## In2CuAsTe2(116) surface (I-4m2), Te-terminated, with CuIn2As beneath
r2SCAN+rVV10 results
tensile surface stress averaged over directions: 0.3 N/m

## spinel Rh2CdO4(110) surface, terminated by a half layer of Rh, with O beneath, from the bulk band edges
r²SCAN results
ionization potential: 5.29 eV

## InPtSc(11-20) surface (P-62m), terminated by 2 In, with 3 Pt beneath
r²SCAN results
work function: 3.99 eV

## silicon, P_Si–H_i complex
HSE results
binding energy (positive if they attract) (P_Si(+1) + H_i(+1) → P_Si–H_i(+2)): -0.36 eV
binding energy (positive if they attract) (P_Si(+1) + H_i(-1) → P_Si–H_i(0)): 0.95 eV

## CaZn5 (P6/mmm), (0001) surface, ending in CaZn2 over 3 Zn
r²SCAN results
work function: 4.01 eV

## K2CdCr2O8·2H2O (P-1), (110) surface, ending in O over O and H
r²SCAN results
surface energy: 0.29 J/m²

## Cu2BaO2 (I4_1/amd)
r²SCAN results
energy of formation: -1.50 eV per atom

## CaSnO3 (Pnma), neutral O vacancy, site 8d at 0.2 0.55 0.7, O-rich
r²SCAN results
defect formation energy: 4.81 eV

## Al2GeO4F2 (Pnma), interstitial H
HSE results
transition level above valence band (+1/-1): 4.98 eV
transition level below conduction band (+1/-1): 1.49 eV

## γ-gallium selenide, Br_Se defect, site 3a at 0 0 0.29, in the growth that favours it most
r2SCAN+rVV10 with HSE06 band edges results
formation energy with Fermi level in mid gap: 1.06 eV

## ZnRh5Sc2B2 (P4/mbm), Hf at infinite dilution
r²SCAN results
remark: it replaces Sc
heat of solution at saturation: -0.06 eV
change of volume: 0.7 Å³ per solute atom

## B33 nitinol (Cmcm), Ta at infinite dilution
r²SCAN results
remark: it replaces Ti
heat of solution at saturation: 0.28 eV
change of volume: 2.0 Å³ per solute atom

## silver metaphosphate (P2_1/c), migration of the Ag vacancy, ion charge: 1, path: the easiest that leads in all three directions
r2SCAN on a learned potential's paths results
migration barrier in all three directions: 0.71 eV

## VPd3 (Pm-3m), (111) surface, ending in VPd3 over VPd3
r²SCAN results
tensile surface stress averaged over directions: 1.7 N/m

## ScBa2O3F (I4mm), Va_Ba defect, site 2a at 0 0 0
DD-RSH-CAM results
transition level above valence band (-1/-2): 2.06 eV
transition level below conduction band (-1/-2): 4.45 eV

## LaScPt2Si2 (P-3m1), (0001) surface, ending in La over PtSi
r²SCAN results
work function: 3.16 eV

## β-antimony tetroxide (C2/c), N_O defect, site 8f at 0.09 0.09 0.97
r2SCAN with HSE06 band edges results
emission width at 300 K (electron capture at charge 0): 0.54 eV

## Ag4Ca(101) surface (I4/m), Ag-terminated, with Ag and Ag beneath
r²SCAN results
work function: 4.01 eV

## alpha-Al2O3 (R-3c), Hf on Al's site next to Zn on Al's site
HSE results
remark: shallow levels aren't counted
highest stable charge: 2 e

## alpha-MnMoO4-type chromium vanadate(001) surface, terminated by O (out of CrO), with V beneath, from the bulk band edges
HSE results
ionization potential: 8.79 eV

## Mo2WSe6(0001) surface (P-6m2), Se-terminated, with Mo, Se and Se beneath, from the bulk band edges
r2SCAN+rVV10 results
ionization potential: 5.17 eV

## double perovskite BiNdSr2O6(001) surface, terminated by 2 O, with NdBi beneath, from the bulk band edges
HSE results
remark: 4f levels left out
electron affinity: 2.75 eV

## AlIrTiMg (F-43m), excess electron self-trapped as a small polaron
r²SCAN results
remark: no self-trapped carrier was found
trapping energy: 0.00 eV

## Zn3CaO4 (Cm), Li_Ca defect
r2SCAN with HSE06 band edges results
transition level above valence band (0/-1): 1.23 eV
transition level below conduction band (0/-1): 1.79 eV

## Cu13La(110) surface (Fm-3c), terminated by a half layer of LaCu, with Cu beneath
r²SCAN results
outer atoms move out from slab middle (La): -0.41 Å
outer atoms move out from slab middle (Cu): 0.00 Å

## Cu0.75Ag0.25InTe2 (I-42d), random alloy
r2SCAN+rVV10 results
energy of formation: -0.33 eV per atom

## Al4BaO7 (Pmn2_1), neutral Va_Ba defect, Ba-rich
r²SCAN results
defect formation energy: 11.35 eV

## BaZn2(BO3)2 (P212121), (001) surface, ending in half a plane of O over Ba, B, O, Zn, 3 O, Zn, BO, BO, Zn, 3 O, Zn, O, B, Ba, 2 O and Ba, from the bulk band edges
HSE results
ionization potential: 6.49 eV

## La2(HPO3)3·H2O(001) surface (C2/c), H-terminated, with O beneath, from the bulk band edges
HSE results
ionization potential: 8.25 eV

## tungsten dichloride dioxide (Pmc2_1), S_Cl defect, in equilibrium with the phases into which the crystal would decompose
r2SCAN+rVV10 with HSE06 band edges results
remark: further charges may be stable
formation energy with Fermi level in mid gap: 1.57 eV

## Mg0.762Y0.238NiSb (F-43m), configurationally random alloy
r²SCAN results
energy of formation: -0.54 eV per atom

## AgSiF5 (C2/c), (11-1) surface, ending in Ag over F
r²SCAN results
surface energy: 0.22 J/m²